Calculated properties

[DFT-r2SCAN] (331) niobium iron antimonide half-Heusler surface, ISPIN = 1 (remark: may be polar): surface energy σ = 2.23 J/m²
[DFT-r2SCAN] SrMg3O4 (Pm-3m), (100) surface (remark: perhaps lowered by a distortion): surface energy σ = 0.26 J/m²
[DFT-r2SCAN] (210) cubic Ni3Sc surface (Pm-3m): surface energy σ = 2.17 J/m²
[DFT-r2SCAN] (10-12) hexagonal PbAuSm surface (P6_3mc), another cut of the same face: surface energy σ = 0.95 J/m²
[DFT-r2SCAN] (131) monoclinic Zr3ON surface (C2/m): surface energy σ = 1.47 J/m²
[DFT-r2SCAN] Li2ZnGeO4 (Pc), (10-2) surface: surface energy σ = 1.14 J/m²
[DFT-r2SCAN] CrNi12Zn3 (P4/mmm), (001) surface: surface energy σ = 2.19 J/m²
[DFT-r2SCAN] Ba5Nb2O10 (Cmc21), (130) surface: surface energy σ = 0.74 J/m²
[DFT-r2SCAN] Ba2Zn3F10 (C2/m), (100) surface, another cut: surface energy σ = 0.70 J/m²
[DFT-r2SCAN] (001) tetragonal CoYGe surface (P4/nmm), ISPIN = 1: surface energy σ = 0.70 J/m²
[r²SCAN+rVV10] wurtzite ZnTe (P63mc), (10-10) surface: surface energy σ = 0.40 J/m² [lab value: ZnTe (F-43m): surface energy = 0.56 J/m² ((110) face, fracture energy, fracture experiments)]
[r²SCAN+rVV10] Mg3Hg2Se5 (C2), (10-2) surface: surface energy σ = 0.50 J/m²
[r²SCAN+rVV10] (111) cubic AlNaSiO4 surface (P2_13) (remark: may be polar): surface energy σ = 1.53 J/m²
[DFT-r2SCAN] (111) orthorhombic Zr6C2O surface (Pnnm): surface energy σ = 2.06 J/m²
[DFT-r2SCAN] (0001) hexagonal InCuGd surface (P-62m): surface energy σ = 1.32 J/m²
[r²SCAN+rVV10] CsAgZrTe3 (P21/m), (100) surface: surface energy σ = 0.39 J/m²
[DFT-r2SCAN] Sc2Mg4Co (I4/mmm), (001) surface: surface energy σ = 0.77 J/m²
[DFT-r2SCAN] (1-11) triclinic RuZr6O surface (P-1): surface energy σ = 1.76 J/m²
[r²SCAN+rVV10] (110) K2NiF4-type barium orthoplumbate surface: surface energy σ = 0.92 J/m²
[DFT-r2SCAN] (0001) rhombohedral CoFe6Ge surface (R-3m): surface energy σ = 2.00 J/m²
[DFT-r2SCAN] (10-2) monoclinic La3SbO3 surface (C2/m): surface energy σ = 0.77 J/m²
[DFT-r2SCAN] (01-11) trigonal Li2BaMgP2O8 surface (P-3): surface energy σ = 0.79 J/m²
[DFT-r2SCAN] (11-24) hexagonal CuLaSi surface (P6_3/mmc): surface energy σ = 1.18 J/m²
[DFT-r2SCAN] ZnIn2SnO6 (R3), (0001) surface (remark: may be polar): surface energy σ = 1.17 J/m²